Simulation summary

formula & space group & system & theory & remark & result \\
\hline
ReNCl₄ & I4, No. 79 & hole carriers & r2SCAN + SOC & The undoped crystal's own electrons and holes change the coefficient by 10 μV/K or more up to 10¹⁹ per cm³ at 900 K, and the second set's often at heavier doping and lower temperature too. Those values hang on the gap, and on giving electrons and holes the same relaxation time. r2SCAN usually makes a gap too narrow. HSE06 gives these bands a gap of 1.87 eV & Seebeck coefficient α for a doping density of 1e+18/cm³ at 900 K 390 μV/K; Seebeck coefficient α for a doping density of 1e+19/cm³ at 900 K 649 μV/K; Seebeck coefficient α for a doping density of 1e+20/cm³ at 900 K 465 μV/K; Seebeck coefficient α for a doping density of 1e+21/cm³ at 900 K 268 μV/K \\
Nb₂Mg₃O₈ & Cmce, No. 64 & hole carriers & r2SCAN + SOC & The holes are so heavy that they may hop rather than move in bands, which the calculation assumes & Seebeck coefficient α for a doping density of 1e+18/cm³ at 900 K 819 μV/K; Seebeck coefficient α for a doping density of 1e+19/cm³ at 900 K 620 μV/K; Seebeck coefficient α for a doping density of 1e+20/cm³ at 900 K 422 μV/K; Seebeck coefficient α for a doping density of 1e+21/cm³ at 900 K 222 μV/K \\
sarcopside-type Mg₃P₂O₈ & - & conduction electrons & r2SCAN + SOC & - & Seebeck coefficient α for a doping density of 1e+18/cm³ at 900 K -541 μV/K; Seebeck coefficient α for a doping density of 1e+19/cm³ at 900 K -345 μV/K; Seebeck coefficient α for a doping density of 1e+20/cm³ at 900 K -162 μV/K \\
ThNBr & P4/nmm, No. 129 & hole carriers & HSE06 + SOC & - & Seebeck coefficient α for a doping density of 1e+18/cm³ at 900 K 805 μV/K; Seebeck coefficient α for a doping density of 1e+19/cm³ at 900 K 607 μV/K; Seebeck coefficient α for a doping density of 1e+20/cm³ at 900 K 408 μV/K; Seebeck coefficient α for a doping density of 1e+21/cm³ at 900 K 212 μV/K \\
AlCu₂BS₄ & I-4, No. 82 & hole carriers & HSE06 + SOC & - & Seebeck coefficient α for a doping density of 1e+18/cm³ at 900 K 801 μV/K; Seebeck coefficient α for a doping density of 1e+19/cm³ at 900 K 603 μV/K; Seebeck coefficient α for a doping density of 1e+20/cm³ at 900 K 406 μV/K; Seebeck coefficient α for a doping density of 1e+21/cm³ at 900 K 217 μV/K \\
AlGeP & P3m1, No. 156 & hole carriers & HSE06 + SOC & - & Seebeck coefficient α for a doping density of 1e+18/cm³ at 900 K 570 μV/K; Seebeck coefficient α for a doping density of 1e+19/cm³ at 900 K 378 μV/K; Seebeck coefficient α for a doping density of 1e+20/cm³ at 900 K 200 μV/K; Seebeck coefficient α for a doping density of 1e+21/cm³ at 900 K 61 μV/K \\
B2 OsHf & - & conduction electrons & HSE06 + SOC & - & Seebeck coefficient α for a doping density of 1e+18/cm³ at 900 K 18 μV/K; Seebeck coefficient α for a doping density of 1e+19/cm³ at 900 K 18 μV/K; Seebeck coefficient α for a doping density of 1e+20/cm³ at 900 K 17 μV/K; Seebeck coefficient α for a doping density of 1e+21/cm³ at 900 K 8 μV/K \\
ordered Mg₀.₇₅Hg₀.₂₅Se & Pmn2₁, No. 31 & hole carriers & r2SCAN + SOC & - & Seebeck coefficient α for a doping density of 1e+18/cm³ at 900 K 726 μV/K; Seebeck coefficient α for a doping density of 1e+19/cm³ at 900 K 528 μV/K; Seebeck coefficient α for a doping density of 1e+20/cm³ at 900 K 332 μV/K; Seebeck coefficient α for a doping density of 1e+21/cm³ at 900 K 150 μV/K \\
wurtzite InAs & - & hole carriers & r2SCAN + SOC & The undoped crystal's own electrons and holes change the coefficient by 10 μV/K or more up to 10¹⁸ per cm³ at 300 K, up to 10¹⁹ at 600 K and up to 10¹⁹ at 900 K, and the second set's often at heavier doping and lower temperature too. Those values, of which some even have their sign reversed, hang on the gap, and on giving electrons and holes the same relaxation time. r2SCAN usually makes a gap too narrow. HSE06 gives these bands a gap of 0.36 eV & Seebeck coefficient α for a doping density of 1e+18/cm³ at 900 K -94 μV/K; Seebeck coefficient α for a doping density of 1e+19/cm³ at 900 K 76 μV/K; Seebeck coefficient α for a doping density of 1e+20/cm³ at 900 K 224 μV/K; Seebeck coefficient α for a doping density of 1e+21/cm³ at 900 K 104 μV/K \\
Be₂Na₄K₂O₅ & P4₂/mnm, No. 136 & conduction electrons & r2SCAN + SOC & - & Seebeck coefficient α for a doping density of 1e+18/cm³ at 900 K -535 μV/K; Seebeck coefficient α for a doping density of 1e+19/cm³ at 900 K -338 μV/K; Seebeck coefficient α for a doping density of 1e+20/cm³ at 900 K -157 μV/K \\
AuScSi & P-6m2, No. 187 & hole carriers & HSE06 + SOC & - & Seebeck coefficient α for a doping density of 1e+18/cm³ at 900 K 5 μV/K; Seebeck coefficient α for a doping density of 1e+19/cm³ at 900 K 5 μV/K; Seebeck coefficient α for a doping density of 1e+20/cm³ at 900 K 10 μV/K; Seebeck coefficient α for a doping density of 1e+21/cm³ at 900 K 22 μV/K \\
SnGeTe2 & R-3m & electrons & HSE06 + SOC & - & Seebeck coefficient α for a doping density of 1e+18/cm³ at 900 K 37 μV/K; Seebeck coefficient α for a doping density of 1e+19/cm³ at 900 K -112 μV/K; Seebeck coefficient α for a doping density of 1e+20/cm³ at 900 K -284 μV/K; Seebeck coefficient α for a doping density of 1e+21/cm³ at 900 K -173 μV/K \\